[DFT-r2SCAN] B2 ZrCo (Pm-3m): root-mean-square Fermi velocity = 5.64 10⁵ m/s, plasma frequency along a = 5.11 eV, plasma frequency along b = 5.11 eV, plasma frequency along c = 5.11 eV
[DFT-r2SCAN] rhombohedral Y-Sc-Ni compound YSc3Ni4 (R-3m, no. 166): root-mean-square Fermi velocity = 4.52 10⁵ m/s, plasma frequency along a = 4.76 eV, plasma frequency along b = 4.76 eV, plasma frequency along c = 4.42 eV
[DFT-r2SCAN] LuThIr4 (F-43m): root-mean-square Fermi velocity = 3.51 10⁵ m/s, plasma frequency along a = 3.48 eV, plasma frequency along b = 3.48 eV, plasma frequency along c = 3.48 eV
[DFT-r2SCAN] cubic Y3Ni6Ge2 (yttrium nickel germanide) (Im-3m, no. 229): root-mean-square Fermi velocity = 2.10 10⁵ m/s, plasma frequency along a = 1.34 eV, plasma frequency along b = 1.34 eV, plasma frequency along c = 1.34 eV
[DFT-r2SCAN] trigonal Cu-Al compound Cu2Al3 (P-3m1, no. 164): root-mean-square Fermi velocity = 10.67 10⁵ m/s, plasma frequency along a = 6.42 eV, plasma frequency along b = 6.42 eV, plasma frequency along c = 5.79 eV
[DFT-r2SCAN] tetragonal Tb-Hf-Al compound Tb2HfAl9 (P4/mmm, no. 123): root-mean-square Fermi velocity = 8.88 10⁵ m/s, plasma frequency along a = 5.21 eV, plasma frequency along b = 5.21 eV, plasma frequency along c = 4.85 eV
[DFT-r2SCAN] tetragonal Sc-Mn-Al compound ScMn4Al8 (I4/mmm, no. 139): root-mean-square Fermi velocity = 3.77 10⁵ m/s
[DFT-r2SCAN] orthorhombic Ti-Rh compound Ti3Rh5 (Pbam, no. 55): root-mean-square Fermi velocity = 3.22 10⁵ m/s, plasma frequency along a = 2.90 eV, plasma frequency along b = 3.33 eV, plasma frequency along c = 3.01 eV
[DFT-r2SCAN] trigonal Co3Si2 (cobalt silicide) (P-3m1, no. 164): root-mean-square Fermi velocity = 5.33 10⁵ m/s, plasma frequency along a = 5.02 eV, plasma frequency along b = 5.02 eV, plasma frequency along c = 4.18 eV
[DFT-r2SCAN] orthorhombic Mn-Rh-Zn compound MnRh5Zn6 (Immm, no. 71): root-mean-square Fermi velocity = 5.57 10⁵ m/s, plasma frequency along a = 4.45 eV, plasma frequency along b = 3.93 eV, plasma frequency along c = 4.15 eV
[DFT-r2SCAN] TiAl2 (I41/amd): root-mean-square Fermi velocity = 4.65 10⁵ m/s, plasma frequency along a = 3.66 eV, plasma frequency along b = 3.66 eV, plasma frequency along c = 2.70 eV
[DFT-r2SCAN] hexagonal Mn3Al9Si (manganese aluminum silicide) (P63/mmc, no. 194): root-mean-square Fermi velocity = 4.26 10⁵ m/s